At the MS1 level, La₂FeO₄ (I4/mmm) shows a magnetic moment per atom of 0.36 μB/atom.